Simulation summary

dissociation of adsorbed SiH2 into adsorbed SiH and H on Ir(100) by rev-vdW-DF2 (remark: not checked against measurements) => ΔE of reaction with adsorbates at infinite separation -1.72 eV
the reaction CH3CH2OH* + F* → CH3CH2O* + HF* on Rh(111) precovered with 9.9 F per nm², 1.01 nm² cell by rev-vdW-DF2 (remark: not checked against measurements; an adsorbed state may be short-lived) => ΔE of reaction with adsorbates at infinite separation -0.44 eV
ZrI4* → ZrI3* + I* on the Al-terminated D0₂₃ ZrAl3(110) surface by rev-vdW-DF2 (remark: this method puts whole depositions too far uphill) => ΔE of reaction with adsorbates at infinite separation 0.07 eV
the reaction N2H4* → NH2NH* + H* on Mo(321) precovered with 3.0 (CH3)3CN per nm², 1.67 nm² cell by optB88-vdW//rev-vdW-DF2 (remark: not checked against measurements; the layer rearranges into a lower form than its reference; the layer has a lower arrangement that the search missed; the search may have missed a lower arrangement of the layer) => ΔE of reaction with adsorbates at infinite separation -1.14 eV
breakup of the adsorbed acetylacetonate complex Al(CH3CH(CH2)CH3)(acac) into the adsorbates Al(acac) and CH3CH(CH2)CH3 on aluminum/ruthenium-terminated RuAl(110), acac: acetylacetonate by r2SCAN+rVV10//rev-vdW-DF2 (remark: this method puts whole depositions too far uphill; the slab's lower magnetic state isn't used) => ΔE of reaction with adsorbates at infinite separation 0.25 eV
elementary step CHCHCCHC* → CHCHCCC* + H* on the Al/Cu-terminated η2-CuAl(001) surface, with cell axes ordered b < c < a by rev-vdW-DF2 (remark: not checked against measurements) => ΔE of reaction with adsorbates at infinite separation 0.41 eV
a-SiO2 surface, OH coverage 4.1 nm⁻², reaction O-H* + O-Cu(dmap)* → (O)2Cu* + Hdmap (later ligand exchange; following O-H* + Cu(dmap)2 → O-Cu(dmap)* + Hdmap; the grafted Cu is bonded to one O of the surface; dmap = 1-dimethylamino-2-propoxo), surface supercell of 1.45 nm² by r2SCAN+rVV10 (remark: not checked against measurements; may be largely strain; one patch of a glass that a learned potential made) => ΔE_rxn (separated products) 2.58 eV, E_rxn, adsorbed final state, no desorption -0.26 eV, energy of desorption of the gaseous product 2.83 eV
reaction Hf(N(CH3)2)3(NH2)(Cp)* → Hf(N(CH3)2)3Cp(NH)* + H* on Hf/N-terminated HfN(100) by r2SCAN+rVV10//rev-vdW-DF2 (remark: this method puts whole depositions too far uphill) => ΔE of reaction with adsorbates at infinite separation -1.06 eV
otherwise clean Si(001)-2×1, strained by −1.5% in its plane, reaction GeH3* → GeH2* + H* (decomposition of an adsorbed fragment; the group's H moves to a surface Si atom that is three or more bonds from its site, and its Ge atom bonds to a surface Si atom that is bonded to its site) at the two atoms of one dimer (Si-GeH3 and Si-H), 2.29 nm² cell by rev-vdW-DF2//r2SCAN+rVV10 (remark: not checked against measurements) => ΔE_r (product at best site found) -0.95 eV
reaction Co(tmeda)Cl* → CoCl* + tmeda* on Co/Si-terminated CoSi2(110), tmeda: tetramethylethylenediamine by optB88-vdW//rev-vdW-DF2 (remark: this method puts whole depositions too far uphill) => ΔE of reaction with adsorbates at infinite separation -0.50 eV
reaction HCOOH* → HCOO* + H* on Ru(10-15) precovered with 1.2 DMBD per nm², 1.69 nm² cell, dmbd: 2,3-dimethylbutadiene by optB88-vdW//rev-vdW-DF2 (remark: not checked against measurements; an adsorbed state may be short-lived) => ΔE of reaction with adsorbates at infinite separation -1.35 eV
elementary step CH3NC(CH3)NCH2* + * → CH3NC(CH3)NCH* + H* on NiAl(100) with Al termination by rev-vdW-DF2 (remark: not checked against measurements) => ΔE of reaction with adsorbates at infinite separation 0.48 eV
H-covered Ge(111) with one adatom bound to each topmost Ge, etch step (*Ge)SiH3 → *GeH + SiH2(g) (SiH2 leaving), in-plane cell area of 1.25 nm² by HSE06-D3(BJ)//r2SCAN+rVV10 with a CCSD(T) cluster correction (remark: r2SCAN+rVV10 missed its lab check on desorption) => ΔE_rxn (to separated products) 2.96 eV
H2* + I* → HI* + H* on the Mo/Si-terminated (110) surface of tetragonal MoSi2 by RPBE//rev-vdW-DF2 (remark: not checked against measurements) => ΔE of reaction with adsorbates at infinite separation 1.34 eV
the reaction Al(hfac)I2* → AlI2* + hfac* on Al/Cu-terminated θ-CuAl2(101), hfac: hexafluoroacetylacetonate by rev-vdW-DF2 (remark: this method puts whole depositions too far uphill; the surface itself rearranges) => ΔE of reaction with adsorbates at infinite separation 0.30 eV
splitting of surface-bound SiF2CH3 into surface-bound SiFCH3 and one fluorine adatom on the nickel/silicon-terminated (010) face of NiSi (b the shortest axis, c the longest) by r2SCAN+rVV10//rev-vdW-DF2 (remark: not checked against measurements) => ΔE of reaction with adsorbates at infinite separation -0.52 eV